DFT results

MN15-L predicts that SnHf₃Se₅Te₃ (P3m1, No. 156) has a mean density of states in a window of roughly ±0.4 eV centred on EF of 0.200 states/eV per atom.
PBEsol predicts that Pd3TeSe (R3) has a mean density of states in a window of roughly ±0.4 eV centred on EF of 0.360 states/eV per atom, a highest Gamma-point phonon wavenumber of the calculated cell of 213.4 1/cm and a formation energy referenced to the R32 phases of Pd₃Te₂ and Pd₃Se₂ of -1.322 meV/atom.
r2SCAN+D3(BJ) predicts that ordered ZrTe₀.₅Se₀.₅ (Imma, No. 74) has a mean density of states in a window of roughly ±0.4 eV centred on EF of 0.556 states/eV per atom, a highest Gamma-point phonon wavenumber of the calculated cell of 220.5 1/cm and a formation energy referenced to the P4/nmm phases of ZrTe and ZrSe of 27.78 meV/atom.
r2SCAN predicts that Cu₅Pt (P2/m, No. 10) has a mean density of states in a window of roughly ±0.4 eV centred on EF of 0.305 states/eV per atom.
r2SCAN predicts that La2W4Si3GeC2 (I4mm) has a mean density of states in a window of roughly ±0.4 eV centred on EF of 0.395 states/eV per atom, a highest Gamma-point phonon wavenumber of the calculated cell of 739.7 1/cm and a formation energy referenced to the P4/mmm phases of LaW₂Si₂C and LaW₂Ge₂C of -2.623 meV/atom.
LDA gives AgCo₂Ti₃ (P4/mmm, No. 123) a mean density of states in a window of roughly ±0.4 eV centred on EF of 1.391 states/eV per atom and a maximum atom-resolved spin moment of 0.000 μB.
r2SCAN predicts that BiGaS₂ (P2/c, No. 13) has a mean density of states in a window of roughly ±0.4 eV centred on EF of 0.110 states/eV per atom.
r2SCAN+rVV10+SOC gives ZnPt₂Rh (C2/m, No. 12) a mean density of states in a window of roughly ±0.4 eV centred on EF of 0.695 states/eV per atom.
rVV10 predicts that ZrNb2ReS8 (P3m1) (+0.8% biaxial strain in the (0001) plane) (remark: doubtful) has a mean density of states in a window of roughly ±0.4 eV centred on EF of 0.564 states/eV per atom.
r2SCAN+rVV10 predicts that ordered W₀.₅Mo₀.₅Al₅ (P312, No. 149) has a mean density of states in a window of roughly ±0.4 eV centred on EF of 0.167 states/eV per atom.
HSE06 predicts that GaLa (P2₁/m, No. 11) has a mean density of states in a window of roughly ±0.4 eV centred on EF of 0.709 states/eV per atom.
r2SCAN+D3(BJ)-ATM+SOC predicts that Ru₄Nb₅Hf₃ (I4/mmm, No. 139) (-2% strain applied along the [001] axis) has a mean density of states in a window of roughly ±0.4 eV centred on EF of 0.718 states/eV per atom, an elastic strain energy of 3.171 meV/atom and a σ_uniaxial (tensile > 0) of -2.994 GPa.
r2SCAN gives BiNi₂In₂Sb (P4̄m2, No. 115) a mean density of states in a window of roughly ±0.4 eV centred on EF of 0.415 states/eV per atom, a highest Gamma-point phonon wavenumber of the calculated cell of 173.9 1/cm and a formation energy referenced to the F4̄3m phases of InNiSb and InNiBi of 2.491 meV/atom.
r2SCAN gives Cd3AlB8 (P6/mmm) a mean density of states in a window of roughly ±0.4 eV centred on EF of 0.193 states/eV per atom.
r2SCAN predicts that SrPdGe3 (Fmm2) has a mean density of states in a window of roughly ±0.4 eV centred on EF of 0.323 states/eV per atom and a highest Gamma-point phonon wavenumber of the calculated cell of 225.0 1/cm.
r2SCAN predicts that Hf₆C (P3̄1m, No. 162) has a mean density of states in a window of roughly ±0.4 eV centred on EF of 0.698 states/eV per atom.
HISS gives In2Al4N3As3 (P3m1) a mean density of states in a window of roughly ±0.4 eV centred on EF of 0.033 states/eV per atom.
r2SCAN predicts that V₅ZrN₆ (P3̄m1, No. 164) has a mean density of states in a window of roughly ±0.4 eV centred on EF of 0.767 states/eV per atom.
PBEsol predicts that BeBaSi (Pnma, No. 62) has a mean density of states in a window of roughly ±0.4 eV centred on EF of 0.292 states/eV per atom.
WC predicts that chromium diboride (P6₃/mmc, No. 194) has a mean density of states in a window of roughly ±0.4 eV centred on EF of 0.383 states/eV per atom.
r2SCAN gives Nb₂TaC₃ (P6̄m2, No. 187) a mean density of states in a window of roughly ±0.4 eV centred on EF of 0.713 states/eV per atom.
HSE03 predicts that Cd3Pt6CoNi2 (C2/m) has a mean density of states in a window of roughly ±0.4 eV centred on EF of 0.305 states/eV per atom, a spin polarization near the Fermi level of -16.61 % and a maximum atom-resolved spin moment of 2.663 μB.
SG4 gives WIrNiSi3 (Pmm2) a mean density of states in a window of roughly ±0.4 eV centred on EF of 0.585 states/eV per atom.
r2SCAN gives ordered WIn₀.₅Ga₀.₅O₄ (Imm2, No. 44) (under 6 GPa pressure) a mean density of states in a window of roughly ±0.4 eV centred on EF of 0.434 states/eV per atom.